Computed values

When tetragonal YPdZnGe<sub>2</sub> (I-4m2) is calculated with GGA-PBEsol, the elastic stiffness coefficient c<sub>33</sub> is 192.6 GPa, the elastic stiffness coefficient c<sub>44</sub> is 58.63 GPa, the directionally averaged bare plasma frequency is 4.207 eV, the in-plane Drude plasma frequency is 4.447 eV, the intraband plasma frequency ω<sub>p</sub> (E ∥ c) is 3.680 eV and the ρ × λ (directional average) is 21.89 10⁻¹⁶ Ω m².
When Pd4Pt4Ag (I4/mmm) is calculated with GGA-PBEsol, the elastic stiffness coefficient c<sub>33</sub> is 290.4 GPa, the elastic stiffness coefficient c<sub>44</sub> is 101.5 GPa, the highest zone-center phonon frequency of the computed cell is 198.3 1/cm, the energy of mixing ΔE<sub>mix</sub> (reference states: Pt<sub>8</sub>Ag and Pd<sub>8</sub>Ag, both in space group I4/mmm) is -24.87 meV/atom, the VRH Poisson's ratio is 0.357 and the longitudinal sound speed in the polycrystalline material is 4.471 km/s.
When MoZr3STe7 (P3m1) is calculated with rVV10, the elastic stiffness coefficient c<sub>33</sub> is 38.84 GPa, the elastic stiffness coefficient c<sub>44</sub> is 14.85 GPa and the VRH Poisson's ratio is 0.244.
When trigonal TiPtS<sub>3</sub>Se (P3m1) is calculated with rVV10, the elastic stiffness coefficient c<sub>33</sub> is 39.94 GPa, the elastic stiffness coefficient c<sub>44</sub> is 15.22 GPa and the VRH Poisson's ratio is 0.256.